Computed values

According to HSE06, Sc2SnSiO7 (#8) (in the Sc2SnGeO7 lattice) has a calculated lowest direct bandgap of 5.736 eV. According to HSE06, MgPb3SnS5 (#160) has an average volume per atom of 24.3 Å³ per atom. At the PBEsol level, Ta6AgPd3 (#38) (in the Ta6AgAu3 lattice) (remark: without LO-TO splitting) shows an ω_max(Γ) of 175 cm^-1. At the r2SCAN level, Al2InP3 (#182) (-3.6% equibiaxial strain in (10-10), other strain components zero) (remark: without LO-TO splitting) shows an ω_max(Γ) of 407 cm^-1.